DFT results

r2SCAN+U gives BaVSi2O7 [Cmcm] a G-modulus of 55 GPa and a Young's modulus E of 140 GPa.

r²SCAN gives cubic Ca3AsBr3 [Pm-3m, No. 221] a G-modulus of 26 GPa and a Young's modulus E of 63 GPa.

r²SCAN predicts that GaY<sub>2</sub>Ge<sub>2</sub> [Immm] has a G-modulus of 46 GPa and a Young's modulus E of 116 GPa.

r²SCAN predicts that Al<sub>2</sub>CS [I-42d] has a G-modulus of 74.6 GPa and a Young's modulus E of 186 GPa.

r2SCAN+U gives perovskite RbMnF3 [Pm-3m] a G-modulus of 34 GPa and a Young's modulus E of 87 GPa. As measured, it has a shear modulus of 34.1 GPa (perovskite (cubic), 295 K, Hill average from single-crystal constants, ultrasonic pulse).

r2SCAN+rVV10 predicts that ScI<sub>2</sub>Cl [C2/m] has a G-modulus of 7 GPa and a Young's modulus E of 17 GPa.

r²SCAN predicts that MgInGaO4 [R3m] has a G-modulus of 67 GPa and a Young's modulus E of 177 GPa.

r²SCAN predicts that Co<sub>2</sub>PrB<sub>2</sub> [I4/mmm] has a G-modulus of 96 GPa and a Young's modulus E of 237 GPa.

r2SCAN+rVV10 predicts that RuMoNb<sub>3</sub> [I4mm] has a G-modulus of 88.2 GPa and a Young's modulus E of 235 GPa.

r2SCAN+rVV10 predicts that Zr<sub>5</sub>RbTe<sub>8</sub> [C2/m] has a G-modulus of 25 GPa and a Young's modulus E of 62 GPa.

r²SCAN predicts that PbNi<sub>2</sub>Sc<sub>2</sub> [Cmmm] has a G-modulus of 30 GPa and a Young's modulus E of 80 GPa.

r²SCAN predicts that RaSi<sub>7</sub>P<sub>10</sub> [P1] has a G-modulus of 42 GPa and a Young's modulus E of 103 GPa.

r²SCAN gives ScNaTe<sub>2</sub> [R-3m] a G-modulus of 23 GPa and a Young's modulus E of 56 GPa.

r2SCAN+U predicts that MoNiLaCaO<sub>6</sub> [Pc] has a G-modulus of 69 GPa and a Young's modulus E of 180 GPa.

r²SCAN gives Ti<sub>2</sub>ZnMgO<sub>6</sub> [R3] a G-modulus of 81 GPa and a Young's modulus E of 211 GPa.

r²SCAN gives Zn<sub>3</sub>Rh [I4/mmm] a G-modulus of 49 GPa and a Young's modulus E of 132 GPa.